First-principles data

Formula, Space group, Functional, Result
Al2Zn3Ge3As8, I-43m, HSE06 hybrid DFT, calculated band gap 0.9 eV
Ca2LaCu4O8, P2/c, r2SCAN meta-GGA, density 5.24 g/cm³; energy above competing phases 31 meV/atom; cohesive energy 5.00 eV/atom; states at Fermi level 0.14 per eV per atom
Sc2Zr2GeS8, C2/m, r2SCAN meta-GGA, density 3.34 g/cm³; energy above competing phases 30 meV/atom; cohesive energy 5.30 eV/atom
HgDy6Si2, Immm, r²SCAN+rVV10, elongation of the equilibrium shape 1.02; flatness of the equilibrium shape 1.02; share of the equilibrium shape on its main form of face 28 %; mean surface energy of the equilibrium shape 1.38 J/m²; formation energy of a 5 nm particle -0.344 eV per atom; sphericity of the equilibrium shape 0.96